Calculated properties

[LDA] Au1 In3 P2 Se2 (space group P-4m2) (remark: without LO-TO splitting): maximum zone-center phonon frequency (no LO-TO splitting) = 323 cm⁻¹
[GGA-PBEsol] C3 Ta1 V1 W1 (space group R3) (remark: without LO-TO splitting): maximum zone-center phonon frequency (no LO-TO splitting) = 633 cm⁻¹
[HSE] BaAg2GeSSe3 (space group P1), +2% uniaxial strain along [100] (remark: without LO-TO splitting): maximum zone-center phonon frequency (no LO-TO splitting) = 372 cm⁻¹
[HSE] In1 K1 O2 (space group P6₃/mmc), +2% (11-20) biaxial strain, out-of-plane dimension fixed (remark: without LO-TO splitting): maximum zone-center phonon frequency (no LO-TO splitting) = 505 cm⁻¹